Simulation summary

Task: estimate the r2SCAN result for Y$_2$Pt$_3$Cu (P6$_3$/mmc).
Answer: mean interband ε2 from 800 to 2500 nm 40

Task: estimate the r2SCAN+rVV10 result for TiAsTe$_4$ (C2/m).
Answer: mean interband ε2 from 800 to 2500 nm 26

Q: What does r2SCAN give for TiNbMn2 (P4/mmm)?
A: The mean interband ε2 from 800 to 2500 nm is 22.

Task: estimate the r2SCAN result for Ba$_2$Pt$_6$AsP (R$\bar{3}$m).
Answer: mean interband ε2 from 800 to 2500 nm 31

Q: What does r2SCAN give for Sc3Pt12Al (P4/mmm)?
A: The mean interband ε2 from 800 to 2500 nm is 31.

Q: What does r2SCAN give for CaSn (Cmcm)?
A: The mean interband ε2 from 800 to 2500 nm is 7.7.

Task: estimate the r2SCAN+rVV10 result for Hf$_2$SbTe$_2$ (P2$_1$/m).
Answer: mean interband ε2 from 800 to 2500 nm 16

Task: estimate the r2SCAN result for NiPd$_3$Si$_4$ (P2$_1$/m).
Answer: mean interband ε2 from 800 to 2500 nm 19